First-principles data

(100)-oriented FeIrPt6 surface (space group I4/mmm, no. 139), 9.6 Å thick film / DFT-LDA / total magnetic moment per atom 0.5 Bohr magnetons per atom
(100)-oriented Ta3Mo surface (space group I4/mmm, no. 139), 9.2 Å thick film / HSE / calculated bandgap energy 0.0 eV
NiPS (space group Pca21, no. 29), neutral S-on-P antisite, periodic cell with 24 atoms / r²SCAN / average DOS within approximately ±0.4 eV of the Fermi level 0.580 states/eV per atom
FeBiO4 (space group I41md) / HSE (remark: doubtful: it includes the strain energy of another functional's geometry) / heat of formation -1.0 eV/atom